Simulation summary

Within r2SCAN+rVV10, KAlP2S6 (space group Fdd2, #43) is found to have an abs(CQ) for Al of 3.51 MHz, a max. NQR freq. (Al) of 1.02 MHz, a Vzz at the P nucleus of -0.36 ×10²¹ V/m² and an EFG asymmetry parameter η at the P site of 0.52. Within r2SCAN meta-GGA, Cu2ZnMnS4 (space group I-42m, #121) is found to have an abs(CQ) for Zn of 0.143 MHz, a max. NQR freq. (Zn) of 0.043 MHz, a Vzz at the Mn nucleus of -0.30 ×10²¹ V/m², an EFG asymmetry parameter η at the Mn site of 0.00, an abs(CQ) for Mn of 2.41 MHz and a max. NQR freq. (Mn) of 0.724 MHz. Sr2CuH6 (space group I4/mmm, #139) was studied in r2SCAN meta-GGA, where its abs(CQ) for Cu equals 21.5 MHz and its max. NQR freq. (Cu) equals 10.8 MHz. Sr2MgCu4Ga3 (space group P-4m2) was studied in r2SCAN meta-GGA, where its abs(CQ) for Mg equals 3.13 MHz and its max. NQR freq. (Mg) equals 0.940 MHz.